Simulation summary

We ran r2SCAN meta-GGA on Sr₂MgPd₄Zn₃ in P4̄m2 and found that its mean Bader basin volume (Sr) is 18.9 Å³, its mean Bader basin volume (Mg) is 7.1 Å³, its mean Bader basin volume (Pd) is 26.1 Å³ and its mean Bader basin volume (Zn) is 17.1 Å³.

We ran r2SCAN meta-GGA on Pu₂Sc₂CBi₂ in I4/mmm and found that its nearest neighbours (Sc–C) is 2.31 Å, its nearest neighbours (Pu–C) is 2.49 Å and its nearest neighbours (Sc–Bi) is 3.18 Å.

When NaTl₂AcBr₆ in P2₁/c is calculated with r2SCAN+rVV10, the energy above hull is 61 meV/atom, the cohesive energy is 3.50 eV/atom, the density is 5.48 g/cm³ and the formation energy with spin-orbit coupling is -1.608 eV/atom.

We ran GW (G₀W₀@r2SCAN) on MgSO₄ in Pnma and found that its calculated band gap is 9.76 eV.

We ran r2SCAN meta-GGA on CaMg₃Pd₄ in P4/mmm and found that its electrons per atom (filled shells, Pd 4d) is 9.7 and its band centre from the Fermi level (filled shells, Pd 4d) is -3.14 eV.

When Ca₅Mg₂Ga in Pbam is calculated with r2SCAN meta-GGA, the volume is 32.2 Å³/atom.

We ran r2SCAN meta-GGA on NaMgIrO₄ in Imma and found that its magnetic moment is 0.00 μB/atom.

We ran r2SCAN meta-GGA on Ti₃SnC in Cmcm and found that its elastic constant (C44) is 96.1 GPa, its elastic constant (C55) is 103 GPa and its elastic constant (C66) is 98.7 GPa.

When C₁₂H₁₆BrNO₃ in P1̄ is calculated with r2SCAN+rVV10, the formation energy is -0.26 eV/atom.

We ran r2SCAN meta-GGA on Ca4Rh2Ag in I4/mmm and found that its field gradient Vzz (Ag) is 5.80 ×10²¹ V/m² and its field gradient's asymmetry (Ag) is 0.00.

When KVMo2O8 in C2/c is calculated with r2SCAN+U, the formation energy is -2.17 eV/atom.

When AuIr₅S₈ in F4̄3m is calculated with r2SCAN meta-GGA, the states at the Fermi level per eV per atom of its element (Au 5d) is 0.23, the states at the Fermi level per eV per atom of its element (Ir 5d) is 0.47 and the states at the Fermi level per eV per atom of its element (S 3p) is 0.32.

When C8H14N2O7 in P-1 is calculated with r2SCAN meta-GGA, the r2SCAN gap without the coupling is 4.67 eV.

We ran r2SCAN meta-GGA on Ba2LaSbO6 in Fm-3m and found that its hydrostatic bulk modulus is 131 GPa.

We ran r2SCAN+rVV10 on RbDyZnTe₃ in Cmcm (remark: 4f levels left out) and found that its calculated least direct gap slope with log volume is 0.95 eV and its hydrostatic bulk modulus is 22.0 GPa.

We ran r2SCAN meta-GGA on HfZr₃ in Pmm2 and found that its mean Bader basin volume (Hf) is 26.3 Å³ and its mean Bader basin volume (Zr) is 22.2 Å³.

When C₅H₅AgO₄ in C2/c is calculated with r2SCAN+rVV10, the hole density of states mass is 8.4 m_e, the effective density of valence states at 300 K is 6.1e+20 per cm³ and the distance to the next valence band is 0.00 eV.

We ran r2SCAN+rVV10 on NdSe₂ in P2₁/c and found that its hole mass (along c) is 0.096 m_e, its hole mass (along b) is 0.20 m_e and its hole mass (along a) is 8.5 m_e.

We ran r2SCAN+rVV10 on AlAs₃S₅Cl₄ in P2₁/m and found that its electron effective mass is 3.20 m_e.

We ran r2SCAN meta-GGA on tau4-FeAl₃Si₂ in Pbcn and found that its field gradient Vzz (Fe) is 0.97 ×10²¹ V/m², its field gradient's asymmetry (Fe) is 0.50, its field gradient Vzz (Si) is 2.79 ×10²¹ V/m² and its field gradient's asymmetry (Si) is 0.22.

We ran r2SCAN meta-GGA on Sc₆Pd₇Al₁₆ in Fm3̄m and found that its states at the Fermi level is 0.49 per eV per atom.

When Zn₂InGa₅ in Immm is calculated with r2SCAN meta-GGA, the electrons per atom (filled shells, Zn 3d) is 9.9, the band centre from the Fermi level (filled shells, Zn 3d) is -7.97 eV, the electrons per atom (filled shells, In 5s) is 1.5, the band centre from the Fermi level (filled shells, In 5s) is -4.20 eV, the electrons per atom (filled shells, In 5p) is 1.6 and the band centre from the Fermi level (filled shells, In 5p) is -3.81 eV.

When GdScGeH in I4/mmm is calculated with r2SCAN meta-GGA, the nearest neighbours (Gd–H) is 2.36 Å and the nearest neighbours (Sc–Ge) is 2.81 Å.

We ran r2SCAN meta-GGA on LaIr in P63/mmc and found that its permittivity at 633 nm (ε1) is 13 and its permittivity at 633 nm (ε2) is 10.